Simulation summary

| Compound | Case | Theory | Remark | Result |
|---|---|---|---|---|
| Si(100)-(2×1):Cl with Cl–Si–Si–Cl dimers | C atom (in C7H6O; bonded to H, O and C, and to Si of the surface) of reacted benzaldehyde (inserted into a surface Si-Si bond), at a coverage of 0.85/nm² | HSE06 ΔSCF on r2SCAN+rVV10 geometries | not checked against measurements; other products may be lower | core-level C 1s binding-energy shift (relative to C bonded to H, O and C in gaseous benzaldehyde) -2.15 eV |
| polar o-ZrO2 with 6.25% of the cations replaced by Ti | (001) film, +2% biaxial strain, one Zr30Ti2O64 SQS | DFT (PBEsol) | not checked against measurements | a 5.354 Å; lattice constant b 5.131 Å; lattice constant c 5.005 Å |
| gaseous Pb(OH) | name: hydroxolead | ωB97M-V without VV10//ωB97X-D3(BJ) | - | permanent dipole moment 2.31 D |
| the aqueous equilibrium [MoO2F(OH)(H2O)2] ⇌ [MoO3F(H2O)]⁻ + H2O + H⁺ | - | ωB97M-V/C-PCM//B3LYP-D4 with no outer waters and a literature proton hydration energy | the same calculation in ωB97M-V/SMD missed its lab check | pKa (25 °C) 1.6 |